[HSE] 4H-silicon carbide, pair made of fluorine substituting for carbon and germanium substituting for silicon, 4H polytype, charge 0, spin 1/2, on the hexagonal site of Si and the quasi-cubic site of C, about C1 symmetry, nucleus: Si with 3 C at 1.83 to 1.85 Å and 1 Si at 2.65 Å, with the most spin (remark: the isotropic part lacks core polarization): isotropic ²⁹Si hyperfine parameter A_iso = -116 MHz, anisotropic ²⁹Si hyperfine constant b (A∥ = a + 2b) = -53.9 MHz